r2SCAN+rVV10 gives Al substituting for Si at the coincidence interface of Si-terminated CoSi2(111) with two sheets of graphene (most stable site, one solute atom per 1.10 nm², matched at 3:7 surface cells, rotated by 10.9°, graphene strained by 0.1% and 0.1%) (remark: an idealized interface, with no sites tried inside the graphene) a closest Al-Co separation at the solute atom of 2.37 Å, a closest Al-Si separation at the solute atom of 2.63 Å, a q_Bader of the Al solute of 2.22 e and a Voronoi cell volume of the Al solute of 13.8 Å³.